- Sr₆Cr₉O₂S₂₂ [R3̄, no. 148], at 600 K: r2SCAN meta-GGA (remark: metallic, and in good metals electrons carry most of the heat; the lattice part leaves out scattering by electrons, so may be too high) lattice thermal conductivity 0.67 W/(m K), isotopically pure lattice thermal conductivity 0.67 W/(m K), lattice thermal conductivity in 100 nm grains 0.63 W/(m K), lattice thermal diffusivity 0.35 mm²/s, isochoric heat capacity 1.94 MJ/(m³ K), heat capacity weighted anharmonic linewidth percent of frequency 6.2
- Sc₃SnO [Pm3̄m, no. 221]: r2SCAN meta-GGA (remark: has imaginary modes) most imaginary phonon frequency -95 cm-1, highest phonon frequency 435 cm-1
- Rb₂SnSi₃O₉ [P6₃/m, no. 176]: r2SCAN meta-GGA highest phonon frequency 1162 cm-1, mean phonon frequency 445 cm-1, Debye temperature of the mean phonon frequency 853 K, widest phonon gap 177 cm-1, zero point energy 82.7 meV/atom, isochoric specific heat at 298 K 0.496 J/(g K)
- BaCdS2 [Pnma]: r²SCAN+rVV10 and r²SCAN strongest infrared line 209 cm-1, strongest infrared line's intensity 265 km/mol, total infrared intensity 1459 km/mol, highest polar longitudinal frequency 319 cm-1
- CdI2-type MgI2 [P-3m1]: r²SCAN and r²SCAN+rVV10 highest polar longitudinal frequency 291 cm-1
- inverse weberite ZnFeF₅·2H₂O: r²SCAN+U and HSE06 static dielectric constant 7.9
- CaIr(BO₃)₂ [R3̄, no. 148], at 600 K: r2SCAN meta-GGA frequency below which heat is carried (50%) 80 cm-1, frequency below which heat is carried (90%) 201 cm-1
- BiAsS3 [Pnma]: r²SCAN+rVV10 isochoric specific heat at 298 K 0.307 J/(g K)